Calculated properties

Compound; System; Functional; Remark; Result
N + Se system (two neutral atoms in free space); lowest state found, E(AB) − E(A) − E(B); scalar-relativistic LDA; not checked against measurements; "energy relative to the separated atoms at R = 0.4 Å 949.7 eV; energy relative to the separated atoms at R = 0.45 Å 678.6 eV; energy relative to the separated atoms at R = 0.5 Å 496.7 eV; energy relative to the separated atoms at R = 0.6 Å 283.1 eV; energy relative to the separated atoms at R = 0.7 Å 170.9 eV; energy relative to the separated atoms at R = 0.8 Å 103.4 eV"
Be + Mo system (two neutral atoms in free space); lowest state found, E(AB) − E(A) − E(B); scalar-relativistic LDA; not checked against measurements; "energy relative to the separated atoms at R = 0.1 Å 11412.3 eV; energy relative to the separated atoms at R = 0.125 Å 7859.5 eV; energy relative to the separated atoms at R = 0.15 Å 5679.1 eV; energy relative to the separated atoms at R = 0.2 Å 3314.6 eV; energy relative to the separated atoms at R = 0.25 Å 2151.6 eV; energy relative to the separated atoms at R = 0.3 Å 1466.3 eV"
B + Co system (two neutral atoms in free space); lowest state found, E(AB) − E(A) − E(B); scalar-relativistic Hartree-Fock; not checked against measurements; "energy relative to the separated atoms at R = 0.1 Å 9647.3 eV; energy relative to the separated atoms at R = 0.125 Å 6732.3 eV; energy relative to the separated atoms at R = 0.15 Å 4913.0 eV; energy relative to the separated atoms at R = 0.2 Å 2818.3 eV; energy relative to the separated atoms at R = 0.25 Å 1730.6 eV; energy relative to the separated atoms at R = 0.3 Å 1126.5 eV"
Cr + As system (two neutral atoms in free space); lowest state found, E(AB) − E(A) − E(B); scalar-relativistic ωB97M-V; not checked against measurements; "energy relative to the separated atoms at R = 0.25 Å 8426.2 eV; energy relative to the separated atoms at R = 0.3 Å 5483.8 eV; energy relative to the separated atoms at R = 0.35 Å 3783.0 eV; energy relative to the separated atoms at R = 0.4 Å 2608.6 eV; energy relative to the separated atoms at R = 0.45 Å 1807.0 eV; energy relative to the separated atoms at R = 0.5 Å 1287.9 eV"
Ga + Ag system (two neutral atoms in free space); lowest state found, E(AB) − E(A) − E(B); scalar-relativistic ωB97M-V; not checked against measurements; "energy relative to the separated atoms at R = 0.3 Å 9067.4 eV; energy relative to the separated atoms at R = 0.35 Å 6062.3 eV; energy relative to the separated atoms at R = 0.4 Å 4230.2 eV; energy relative to the separated atoms at R = 0.45 Å 3054.9 eV; energy relative to the separated atoms at R = 0.5 Å 2181.4 eV; energy relative to the separated atoms at R = 0.6 Å 1155.6 eV"
I + Cs system (two neutral atoms in free space); lowest state found, E(AB) − E(A) − E(B); scalar-relativistic LDA; not checked against measurements; "energy relative to the separated atoms at R = 1.4 Å 83.00 eV; energy relative to the separated atoms at R = 1.5 Å 59.52 eV; energy relative to the separated atoms at R = 1.6 Å 42.80 eV; energy relative to the separated atoms at R = 1.8 Å 21.91 eV; energy relative to the separated atoms at R = 2 Å 10.14 eV; energy relative to the separated atoms at R = 2.2 Å 3.410 eV"
He + N system (two neutral atoms in free space); lowest state found, E(AB) − E(A) − E(B); scalar-relativistic Hartree-Fock; not checked against measurements; "energy relative to the separated atoms at R = 0.25 Å 266.4 eV; energy relative to the separated atoms at R = 0.3 Å 178.4 eV; energy relative to the separated atoms at R = 0.35 Å 122.0 eV; energy relative to the separated atoms at R = 0.4 Å 84.77 eV; energy relative to the separated atoms at R = 0.45 Å 59.77 eV; energy relative to the separated atoms at R = 0.5 Å 42.77 eV"
Al + Tc system (two neutral atoms in free space); lowest state found, E(AB) − E(A) − E(B); scalar-relativistic r2SCAN; "not checked against measurements; r2SCAN's free Tc atom has a configuration that isn't the lowest in CCSD(T)"; "energy relative to the separated atoms at R = 1.5 Å 9.546 eV; energy relative to the separated atoms at R = 1.6 Å 5.247 eV; energy relative to the separated atoms at R = 1.8 Å 0.428 eV; energy relative to the separated atoms at R = 2 Å -1.627 eV; energy relative to the separated atoms at R = 2.2 Å -2.305 eV"
P + Pd system (two neutral atoms in free space); lowest state found, E(AB) − E(A) − E(B); scalar-relativistic Hartree-Fock; not checked against measurements; "energy relative to the separated atoms at R = 0.6 Å 731.3 eV; energy relative to the separated atoms at R = 0.7 Å 446.2 eV; energy relative to the separated atoms at R = 0.8 Å 279.4 eV; energy relative to the separated atoms at R = 0.9 Å 169.0 eV; energy relative to the separated atoms at R = 1 Å 101.7 eV; energy relative to the separated atoms at R = 1.1 Å 61.82 eV"
an isolated pair of neutral He and Tl atoms; lowest electronic state found, relative to the separate atoms; scalar-relativistic Hartree-Fock; not checked against measurements; "energy relative to the separated atoms at R = 0.1 Å 9836.6 eV; energy relative to the separated atoms at R = 0.125 Å 6694.8 eV; energy relative to the separated atoms at R = 0.15 Å 4758.6 eV; energy relative to the separated atoms at R = 0.2 Å 2644.2 eV; energy relative to the separated atoms at R = 0.25 Å 1633.3 eV; energy relative to the separated atoms at R = 0.3 Å 1084.8 eV"
neutral Al atom interacting with a second neutral Al atom in vacuum; lowest state found, E(AB) − E(A) − E(B); scalar-relativistic PBE0; not checked against measurements; "energy relative to the separated atoms at R = 0.1 Å 12485.8 eV; energy relative to the separated atoms at R = 0.125 Å 8767.1 eV; energy relative to the separated atoms at R = 0.15 Å 6471.0 eV; energy relative to the separated atoms at R = 0.2 Å 3827.2 eV; energy relative to the separated atoms at R = 0.25 Å 2412.1 eV; energy relative to the separated atoms at R = 0.3 Å 1601.3 eV"
H + Sb system (two neutral atoms in free space); lowest state found, E(AB) − E(A) − E(B); scalar-relativistic LDA; not checked against measurements; "energy relative to the separated atoms at R = 0.25 Å 674.2 eV; energy relative to the separated atoms at R = 0.3 Å 455.5 eV; energy relative to the separated atoms at R = 0.35 Å 315.2 eV; energy relative to the separated atoms at R = 0.4 Å 223.2 eV; energy relative to the separated atoms at R = 0.45 Å 161.9 eV; energy relative to the separated atoms at R = 0.5 Å 120.2 eV"
K + Pd system (two neutral atoms in free space); lowest state found, E(AB) − E(A) − E(B); scalar-relativistic ωB97M-V; not checked against measurements; "energy relative to the separated atoms at R = 1.2 Å 48.06 eV; energy relative to the separated atoms at R = 1.3 Å 30.85 eV; energy relative to the separated atoms at R = 1.4 Å 19.55 eV; energy relative to the separated atoms at R = 1.5 Å 12.18 eV; energy relative to the separated atoms at R = 1.6 Å 7.420 eV; energy relative to the separated atoms at R = 1.8 Å 2.489 eV"
an isolated pair of neutral In and Sn atoms; lowest electronic state found, relative to the separate atoms; scalar-relativistic LDA; not checked against measurements; "energy relative to the separated atoms at R = 0.35 Å 9144.1 eV; energy relative to the separated atoms at R = 0.4 Å 6345.2 eV; energy relative to the separated atoms at R = 0.45 Å 4607.7 eV; energy relative to the separated atoms at R = 0.5 Å 3430.5 eV; energy relative to the separated atoms at R = 0.6 Å 1947.1 eV; energy relative to the separated atoms at R = 0.7 Å 1123.7 eV"
C + Xe system (two neutral atoms in free space); lowest state found, E(AB) − E(A) − E(B); scalar-relativistic Hartree-Fock; not checked against measurements; "energy relative to the separated atoms at R = 1 Å 75.42 eV; energy relative to the separated atoms at R = 1.1 Å 49.87 eV; energy relative to the separated atoms at R = 1.2 Å 32.77 eV; energy relative to the separated atoms at R = 1.3 Å 21.54 eV; energy relative to the separated atoms at R = 1.4 Å 14.25 eV; energy relative to the separated atoms at R = 1.5 Å 9.551 eV"
an isolated pair of neutral N and Al atoms; lowest electronic state found, relative to the separate atoms; scalar-relativistic r2SCAN; not checked against measurements; "energy relative to the separated atoms at R = 1.3 Å 2.292 eV; energy relative to the separated atoms at R = 1.4 Å -0.091 eV; energy relative to the separated atoms at R = 1.5 Å -1.360 eV"
Fe + Os system (two neutral atoms in free space); lowest state found, E(AB) − E(A) − E(B); scalar-relativistic r2SCAN; not checked against measurements; "energy relative to the separated atoms at R = 0.7 Å 706.5 eV; energy relative to the separated atoms at R = 0.8 Å 393.2 eV; energy relative to the separated atoms at R = 0.9 Å 225.5 eV"
C + Cs system (two neutral atoms in free space); lowest state found, E(AB) − E(A) − E(B); scalar-relativistic MP2; not checked against measurements; "energy relative to the separated atoms at R = 0.45 Å 948.4 eV; energy relative to the separated atoms at R = 0.5 Å 708.9 eV; energy relative to the separated atoms at R = 0.6 Å 409.9 eV; energy relative to the separated atoms at R = 0.7 Å 251.3 eV; energy relative to the separated atoms at R = 0.8 Å 162.1 eV; energy relative to the separated atoms at R = 0.9 Å 107.3 eV"
B + Mo system (two neutral atoms in free space); lowest state found, E(AB) − E(A) − E(B); scalar-relativistic Hartree-Fock; not checked against measurements; "energy relative to the separated atoms at R = 1.5 Å 3.533 eV; energy relative to the separated atoms at R = 1.6 Å 2.302 eV"
an isolated pair of neutral Se and Lu atoms; lowest electronic state found, relative to the separate atoms; scalar-relativistic CCSD(T); not checked against measurements; "energy relative to the separated atoms at R = 0.35 Å 8348.7 eV; energy relative to the separated atoms at R = 0.6 Å 1522.7 eV; energy relative to the separated atoms at R = 0.7 Å 837.7 eV; energy relative to the separated atoms at R = 0.8 Å 492.0 eV; energy relative to the separated atoms at R = 0.9 Å 303.6 eV; energy relative to the separated atoms at R = 1 Å 191.6 eV"
an isolated pair of neutral Br and W atoms; lowest electronic state found, relative to the separate atoms; scalar-relativistic Hartree-Fock; not checked against measurements; "energy relative to the separated atoms at R = 0.8 Å 534.9 eV; energy relative to the separated atoms at R = 0.9 Å 333.6 eV; energy relative to the separated atoms at R = 1 Å 213.5 eV"
O + Lu system (two neutral atoms in free space); lowest state found, E(AB) − E(A) − E(B); scalar-relativistic CCSD(T); not checked against measurements; "energy relative to the separated atoms at R = 0.5 Å 830.6 eV; energy relative to the separated atoms at R = 0.6 Å 453.0 eV; energy relative to the separated atoms at R = 0.7 Å 250.0 eV; energy relative to the separated atoms at R = 0.8 Å 139.0 eV; energy relative to the separated atoms at R = 0.9 Å 77.36 eV; energy relative to the separated atoms at R = 1 Å 43.03 eV"
Sr + Pb system (two neutral atoms in free space); lowest state found, E(AB) − E(A) − E(B); scalar-relativistic r2SCAN; "not checked against measurements; lacks spin-orbit coupling, which matters here"; "energy relative to the separated atoms at R = 1.1 Å 187.2 eV; energy relative to the separated atoms at R = 1.2 Å 126.1 eV; energy relative to the separated atoms at R = 1.3 Å 86.37 eV; energy relative to the separated atoms at R = 1.4 Å 59.78 eV; energy relative to the separated atoms at R = 1.5 Å 41.62 eV; energy relative to the separated atoms at R = 1.6 Å 29.06 eV"
K + Au system (two neutral atoms in free space); lowest state found, E(AB) − E(A) − E(B); scalar-relativistic LDA; not checked against measurements; "energy relative to the separated atoms at R = 2.2 Å -2.113 eV; energy relative to the separated atoms at R = 2.4 Å -2.846 eV"